Calculated properties

B2 ZnTe | r2SCAN+rVV10, from the optical spectrum | plasma frequency ωp of the free electrons: 8.85 eV
Ni3GeTe2 in P63/mmc | PBEsol | total magnetic moment per atom: 0.00 Bohr magnetons per atom
ZrI2 in R3m | r2SCAN, averaged at 300 K | mean hole effective mass mh*: 0.62 m_0
Ac2CdO4 in P21/c | r2SCAN | mean atomic volume: 17.8 Å³/atom
TiNa3RbS4 in R3m | HSE06 | formation enthalpy: -1.39 eV/atom
OsAsP in Pmn21 | r2SCAN | formation enthalpy: -0.44 eV/atom
GaCa3N in Pm-3m | r2SCAN | formation enthalpy: -0.71 eV/atom
AuCa2As in Fm-3m | r2SCAN | εs: 50.2